DFT results

r²SCAN+SOC predicts that ordered Rh$_3$Mg$_2$In$_{0.5}$Ga$_{0.5}$ (I4/mmm) has a density of states within about 0.4 eV of the Fermi energy of 0.421 states/eV per atom.
hybrid DFT (HSE06) predicts that the $\mathrm{La_{Ra}}$ defect in Ra$_2$VNbO$_6$ (I4/mmm) (1 in 6) (remark: not the ground state) has a total magnetization of the cell of 6.986 μB and a maximum spin magnetic moment on a single atom of 1.854 μB.
MACE-MPA-0 (machine-learned potential) gives the $\mathrm{C_{O}}$ defect in corundum-type Ti$_2$O$_3$ (1 in 24) an energy of substitution of 4.3 eV.
BEEF-vdW predicts that the LiTiTe$_2$ (11$\bar{2}$0) surface (P$\bar{3}$m1) (9.7 Å film) has a work function Φ of 4.7 eV.
DFT (PBEsol) gives Fe2Co3Pt4 (C2/m) a mean atomic volume of 13 Å^3/atom.
HISS gives the (110) Nb2WCrC2 surface (P4mm) (4.4 Å thick layer) (remark: doubtful: it includes the strain energy of another functional's geometry) an E$_{surf}$ of 2.6 J/m2.
r²SCAN+rVV10 predicts that Ru$_2$PtNiAl$_4$ (R$\bar{3}$m) has a formation energy per atom of -0.8 eV atom⁻¹.
WC predicts that the neutral $\mathrm{Va_{Se}}$ defect (site 2 of 4) in PtSeTe (P3m1) (36-atom cell) has a density of states within about 0.4 eV of the Fermi energy of 0.398 states/eV per atom.
MS-PBEl gives a neutral Sn vacancy in Rh6In3B2Sn2 (P-62m) (26-atom cell, from the pure elements) (remark: doubtful: it includes the strain energy of another functional's geometry) an energy of formation of 3.7 eV.
HISS+SOC predicts that the MgHg$_2$SeTe$_2$ (010) surface (Cm) (4.5 Å film) has a computed minimum direct energy gap of 2.675 eV.
MACE-MPA-0 (machine-learned potential) gives a neutral Pd-on-Sb antisite (4-fold site) in Ba2MgPd4Sb3 (P-4m2) (30-atom cell, from the pure elements) an energy of formation of 1.5 eV.
SCAN+rVV10 gives the FeAuSb$_4$ (010) surface (P2$_1$/c) (12.8 Å film) a density of states within about 0.2 eV of the Fermi energy of 0.370 states/eV per atom, a spin polarization around the Fermi energy of 13.94 % and a maximum spin magnetic moment on a single atom of 1.873 μB.
hybrid DFT (HSE06) predicts that the TiV$_2$Si$_6$ (001) surface (C222) (6.4 Å film) has a computed energy band gap of 0.0 eV.
DFT (PBEsol) gives the Sc$_2$Rh$_4$Pt$_2$B (101) surface (I4/mmm) (9.2 Å film) a density of states within about 0.2 eV of the Fermi energy of 1.046 states/eV per atom.
vdW-DF-C09 predicts that the neutral $\mathrm{Va_{Mo}}$ defect in NbMoS$_2$Se$_2$ (P$\bar{6}$m2) (24-atom cell) has a density of states within about 0.4 eV of the Fermi energy of 0.699 states/eV per atom.
HSE12s predicts that AgZn$_4$ (C2/m) has a density of states within about 0.2 eV of the Fermi energy of 0.241 states/eV per atom.